the Al-Ni-Ag compound Al₄Ni₃Ag (P-4m2, tetragonal) (+1.6% uniaxial strain along [001]) was studied in DFT (PBEsol), where its theoretical band gap equals 0.00 eV.
Within r2SCAN+SOC, BaAg2Ge3 (P6/mmm) is found to have a theoretical band gap of 0.00 eV.
Within rSCAN, HfNbLiCuSn4 (Pmm2) is found to have a theoretical band gap of 0.00 eV.
MnFe5Tl4 (P4/mmm) was studied in PBEsol+DMFT, where its theoretical band gap equals 0.00 eV.
CaAgTeBr (R-3m, rhombohedral) (on the lattice of CaAgTeI) was studied in HSE06+D3, where its theoretical band gap equals 2.60 eV.
Within BLYP, the Nb-W-Mn compound NbWMn₄ (P-3m1, trigonal) is found to have a theoretical band gap of 0.00 eV.
Ba₂La₂Cu₂Se₃S₃ (Pm, monoclinic) (+3% biaxial strain in the (001) plane) was studied in DFT (PBEsol), where its theoretical band gap equals 0.92 eV.
TiSnS₂Te₂ (P-3m1, trigonal) was studied in hybrid DFT (HSE06), where its theoretical band gap equals 0.00 eV.
the titanium arsenide Ti₃As (Pm-3n, cubic) was studied in DFT (r2SCAN), where its theoretical band gap equals 0.00 eV.
Within DFT (PBEsol), the Fe-Tl-Al compound FeTlAl (I4mm, tetragonal) is found to have a theoretical band gap of 0.00 eV.
Within DD-r2SCANH, ordered Al₀.₅Ga₀.₅Te (Cm, monoclinic) (-3% biaxial strain in the (001) plane) is found to have a theoretical band gap of 1.91 eV.
Within hybrid DFT (HSE06), the aluminum tantalum oxide AlTaO₄ (P1, triclinic) (on the lattice of GaTaO4) is found to have a theoretical band gap of 4.54 eV.
the beryllium cadmium mercury selenide BeCdHgSe₃ (P3m1, trigonal) was studied in hybrid DFT (HSE06), where its theoretical band gap equals 1.22 eV.
Within DD-r2SCANH, the sodium silver aluminum fluoride NaAg₂AlF₆ (Fm-3m, cubic) (at 6 GPa) is found to have a theoretical band gap of 6.65 eV.
Within GW (G0W0@PBEsol), Mg₂TlSbN₄ (Pmn2₁, orthorhombic) is found to have a theoretical band gap of 1.39 eV.
the magnesium cadmium zinc oxide Mg₂CdZnO₄ (P3m1, trigonal) (+2.4% biaxial strain in the (0001) plane, other dimensions held) was studied in optPBE-vdW, where its theoretical band gap equals 0.87 eV.
LaPt3B (P4mm) was studied in hybrid DFT (HSE06), where its theoretical band gap equals 0.00 eV.
Within TM, the tin vanadium molybdenum selenide Sn₂VMo₂Se₁₀ (P-3m1, trigonal) (on the lattice of Sn2VMo2S10) is found to have a theoretical band gap of 0.00 eV.
orthorhombic ZnSiN₂ (+3.6% shear strain between [100] and [010]) was studied in DD-RSH-CAM, where its theoretical band gap equals 5.48 eV.
the indium gallium aluminum antimonide In₅GaAl₂Sb₈ (Cm, monoclinic) (+3% biaxial strain in the (001) plane) was studied in DFT (PBEsol), where its theoretical band gap equals 0.00 eV.
full-Heusler ScPd₂Pb was studied in MS1, where its theoretical band gap equals 0.00 eV.
Li₂AgAsSeS₃ (Cm, monoclinic) (-1.2% biaxial strain in the (100) plane) was studied in hybrid DFT (HSE06), where its theoretical band gap equals 2.44 eV.
Within DFT-LDA, C16H8N2 (P-1) (at 3 GPa) is found to have a theoretical band gap of 1.21 eV.
the strontium lead sulfide Sr₃PbS₄ (P4/mmm, tetragonal) (on the lattice of Sr3CaS4) was studied in GW (G0W0@r2SCAN), where its theoretical band gap equals 2.21 eV.
Ga₅AlN₂Sb₄ (P3m1, trigonal) was studied in DFT (PBEsol), where its theoretical band gap equals 0.00 eV.
Within B3LYP, ordered CdTe₀.₇₅Se₀.₂₅ (P-43m, cubic) (+1.6% biaxial strain in the (001) plane, other dimensions held) is found to have a theoretical band gap of 1.53 eV.
Within HSE06+D3, C10H7Cl2NO3S (P-1) is found to have a theoretical band gap of 3.79 eV.
Within optB88-vdW, Ba₃ZnP₂O (P4/mmm, tetragonal) is found to have a theoretical band gap of 0.63 eV.
In experiments on InCuS2 (chalcopyrite, I-42d), the band gap is 1.5 eV. Within revTPSS, the indium copper sulfide InCuS₂ (R-3m, rhombohedral) is found to have a theoretical band gap of 1.13 eV.
Within PBEsol0, ZrSiS₄ (I4₁/amd, tetragonal) (at 4 GPa) is found to have a theoretical band gap of 3.19 eV.
Within hybrid DFT (HSE06), WAsBi (I4/mmm, tetragonal) (on the lattice of WSbBi) is found to have a theoretical band gap of 0.00 eV.
HfNbTaTiC4 (P-1) (-2.4% biaxial strain in the (100) plane) was studied in PBEsol+DMFT, where its theoretical band gap equals 0.00 eV.